| compound | symmetry | case | method | remark | result | lab value |
|---|---|---|---|---|---|---|
| LaLuAl2O6 | No. 164 | - | MACE-MPA-0+D3(BJ) (machine-learned potential) | without LO-TO splitting | top zone-centre optical mode 843 cm-1 | - |
| titania | No. 152 | constrained to the SnO2 lattice | GLLB-SC | - | CBM effective mass 1.95 m0 | unstrained TiO2 (anatase, I41/amd): electron mass = 1 m_e (smallest effective mass, slightly oxygen-deficient) |
| FeNi3GaAl3 | No. 99 | - | PET-OMat-S (machine-learned potential) | - | E_f -0.51 eV atom⁻¹ | - |
| MnTa2Fe | No. 123 | - | r2SCAN+rVV10 | - | magnetic moment per atom 0.21 μB per atom | - |